Calculations on Sc<sub>2</sub>MgO<sub>4</sub> (space group Fd-3m) with GW (G0W0 from r2SCAN) yield a theoretical electronic band gap of 6.8 eV.